First-principles data

Crystal & Space group & Method & Dominant hopping parameter t for the frontier d bands [eV] & on-site energy spread within the frontier d manifold [eV] & Bandwidth W of the frontier d band [eV] & Dimensionality of the strong-hopping network \\
\hline
CuCd2(PO4)2 & P-1 & PBEsol & 0.029 & 0.00 & 0.21 & 2 \\